compound, symmetry, functional, maximum atomic magnetic moment μ_max [Bohr magnetons], μ_0M_s [T], energy advantage of parallel spin alignment over the best alternative arrangement [meV per magnetic atom]
Cr2GeO5, Cmcm, HSE06, 2.38, 0.00, -19